Simulation summary

| Formula | System | Method | Remark | Result |
|---|---|---|---|---|
| amorphous In-Zn mixed oxide with a molar In-to-Zn ratio of 5:1 | O atom (bonded to 4 In; 3.61 Å from the defect) at interstitial H (charge -1; as a hydroxyl; nearest metals In at 2.4 Å, In at 2.7 Å, In at 2.8 Å, In at 2.8 Å and Zn at 3.2 Å) | HSE06 on r2SCAN geometries | such values missed their lab check; a learned potential made the glass; it may ionize in a larger cell; metals trap two of the electrons, and in HSE06 such forms are almost never as stable as charge +1; includes a lasting rearrangement of the glass | C_Q(¹⁷O) -3.87 MHz |
| amorphous Ga-Zn mixed oxide with a molar Ga-to-Zn ratio of 1:2 | O atom (bonded to 1 Ga and 2 Zn; 2.75 Å from the defect) at interstitial H (charge -1; as H on metal; nearest metals Ga at 1.7 Å, Zn at 1.7 Å, Ga at 2.6 Å, Zn at 2.9 Å and Zn at 3.3 Å) | DFT-r2SCAN | such values missed their lab check; a learned potential made the glass; usually not the lowest form at this charge | C_Q(¹⁷O) 5.98 MHz; asymmetry η_Q of the quadrupole coupling tensor 0.41 |
| amorphous In-Ga mixed oxide with a molar In-to-Ga ratio of 1:1 | O atom (bonded to 2 In and 1 Ga; 2.84 Å from the defect) at an O vacancy (charge +2; the missing O was bonded to 2 In and 1 Ga; nearest metals In at 1.9 Å, In at 2.3 Å, Ga at 2.6 Å, Ga at 3.1 Å and In at 3.2 Å) | LAK on r2SCAN geometries | such values missed their lab check; a learned potential made the glass | C_Q(¹⁷O) 3.70 MHz |
| a-In–Ga–Zn–O with cation ratio In:Ga:Zn = 1:2:1 | O atom (bonded to 2 Ga and 1 Zn; 3.90 Å from the defect) at an O vacancy (charge +2; the missing O was bonded to 2 In, 1 Ga and 1 Zn; nearest metals Ga at 2.1 Å, In at 2.3 Å, Zn at 2.6 Å, In at 3.1 Å and Zn at 3.3 Å) | LAK on r2SCAN geometries | such values missed their lab check; a learned potential made the glass | C_Q(¹⁷O) 5.50 MHz |